C_O with added H near the a-HfO2/a-InGa3Zn2O8 interface, 6.8 Å into the a-InGa3Zn2O8 from interface 2; HISS (remark: one site in one model; one charge is only metastable; the glass itself may hold the carrier; includes a wider rearrangement of the stack; an unsure charge correction; the same calculation in HSE06 missed its lab check); transition level above valence band of amorphous InGa3Zn2O8 (+3/+2): 4.60 eV
N on O's site with added H near the interface of amorphous Al2O3 on amorphous InGa3Zn2O8, 6.3 Å into the amorphous InGa3Zn2O8 from interface 1; HISS (remark: one site in one model; one charge is only metastable; the passivant doesn't stay bonded at the defect; includes a wider rearrangement of the stack; an unsure charge correction; the same calculation in HSE06 missed its lab check); transition level above valence band of amorphous InGa3Zn2O8 (+4/+3): 5.19 eV